formula, symmetry, system, theory, remark, result
Hf1 O4 Sn1, P2/c, -, r2SCAN+rVV10, -, volume per atom 12 Å^3/atom
dizirconium carbide (Zr2C), Pn-3m, spin-unpolarized, r2SCAN, -, mass density 5.32 g cm⁻³; cohesive energy per atom 6.25 eV per atom; N(E_F) 0.897 per eV per atom
sodium metasilicate (Na2SiO3), Cmc21, -, HSE06+D3, -, computed E_g 5.9 eV
Al1 C2 V5, Immm, -, r2SCAN, -, shear elastic modulus 106 GPa; E 274 GPa
ordered HgSe0.5S0.5 (210) surface, P-4m2, -, r2SCAN, -, surface formation energy 0.2 J/m²
PbS2, I4/mcm, interstitial Cu, "r2SCAN, against HSE06's band edges", -, "donor ionization energy 0.15 eV; acceptor level above the VBM 0.38 eV; ionization energy of the deepest defect level, measured from the nearer band edge 0.15 eV"
Mg2RuGa, P63/mmc, -, r2SCAN, -, mass density 5.22 g cm⁻³; E_compound − E_competing phases 21 meV atom⁻¹; cohesive energy per atom 3.35 eV per atom; N(E_F) 0.47 per eV per atom
L12 PdCu3, -, -, r2SCAN+rVV10, -, ΔE_f -0.1 eV per atom
Co5Ni7, Cmmm, -, r2SCAN, -, shear elastic modulus 105 GPa; E 272 GPa
Al2 Mn1 Ni1, I4/mmm, neutral missing manganese atom, r2SCAN with the RPA's correction, -, V_Mn formation energy (RPA-corrected) -0.46 eV
Hf2 K2 O5, Pnna, -, r2SCAN, -, volume per atom 15 Å^3/atom
A15 Cr3Ir (210) surface, -, -, r2SCAN, -, vacuum work function 4.3 eV
Hf1 N2 Zn1, P3m1, -, G0W0 with spin-orbit coupling, -, computed E_g 3.3 eV
Ag1 In3 P2 Te2, P-4m2, -, r2SCAN+rVV10, -, mass density 5.47 g cm⁻³; E_compound − E_competing phases 25 meV atom⁻¹; cohesive energy per atom 3.22 eV per atom
CdIn4P4Se, R3m, (01-120) surface, r2SCAN+rVV10, -, electron affinity (semilocal DFT) 4.52 eV; ionization potential (semilocal DFT) 5.41 eV
Ca1 Sb1 Sc1 (001) surface, I4/mmm, -, r2SCAN, "on (001), next to Ca", dissociative chemisorption energy of H2O with fragments on neighbouring sites at the r²SCAN level -1.46 eV